First-principles data

## Ba3(VO)2(PO4)4 (P-1), Si on V's site, in equilibrium with the phases into which the crystal would decompose
r²SCAN with HSE06 band edges results
E_form at the VBM (q = +2): 1.37 eV
E_form at the VBM (q = +1): 1.03 eV
E_form at the VBM (q = 0): 2.00 eV
E_form at the VBM (q = -1): 4.30 eV

## CaGd₄ON₄ (#87)
r²SCAN + spin-orbit coupling results
MAE/V: 0.074 MJ/m³
magnetocrystalline energy: 0.018 meV per magnetic atom